First-principles data

Compound	Symmetry	System	Functional	Result
CaPtSn	Pnma	r2SCAN structure, axes b < a < c	r2SCAN meta-GGA	product ρλ of resistivity and mean free path (constant mean free path, along a) 31.5 ×10⁻¹⁶ Ω m²; product ρλ of resistivity and mean free path (constant mean free path, along b) 16.7 ×10⁻¹⁶ Ω m²; product ρλ of resistivity and mean free path (constant mean free path, along c) 17.5 ×10⁻¹⁶ Ω m²; product ρλ of resistivity and mean free path (constant mean free path, from the conductivity's mean over directions) 20.1 ×10⁻¹⁶ Ω m²
Ni3P-type Ta₃Ge	-	r²SCAN geometry	r2SCAN+SOC	product ρλ of resistivity and mean free path (constant mean free path, along a) 40.7 ×10⁻¹⁶ Ω m²; product ρλ of resistivity and mean free path (constant mean free path, along c) 48.5 ×10⁻¹⁶ Ω m²; product ρλ of resistivity and mean free path (constant mean free path, from the conductivity's mean over directions) 43.0 ×10⁻¹⁶ Ω m²